Calculated properties

ScSb3Se4Te2 (No. 8) (-3% uniaxial deformation along [010]) was studied in rev-vdW-DF2, where its mean atomic volume equals 28 Å^3/atom. SbS (No. 164) (+1% (0001) biaxial strain) was studied in DFT (LDA), where its mean atomic volume equals 24 Å^3/atom.